Calculated properties

- (101) surface of α-cristobalite SiO2 with 4.9 Q³ silanols/nm², band of the Si-O stretch of O bonded to Al and Si (mixed with the Al-O stretch of O bonded to Al and Si; one mode per cell) at the reacting site after the step O-SiMe3* + Al2Me6 → O-Al2Me5* + SiMe4 (earlier: SiMe3(NMe2) binds at O-H and loses NMe2 as HNMe2), in-plane cell area of 1.6 nm²: rev-vdW-DF2 (remark: such values missed their lab check in r2SCAN+rVV10; the product may have lower forms) ω_harm 1064 cm^-1